Calculated properties

At the HSE06 level, a Ga dangling bond (backed by three N) with added NH2 near the interface of Si3N4 on the polar faces of Al0.25Ga0.75N (0.6 Å into the Al0.25Ga0.75N from interface 1, the metal face, (0001), of Al0.25Ga0.75N against Si3N4) (remark: one site in one model; shallow levels aren't counted; a lower structure may be missing; the passivant also bonds to other atoms; the carrier is trapped on other atoms nearby; its depth differs with its charge) shows a q(E_F = E_VBM), Al0.25Ga0.75N of 2 e and a thermodynamically stable charge state at E_F = E_CBM in Al0.25Ga0.75N of 0.00 e.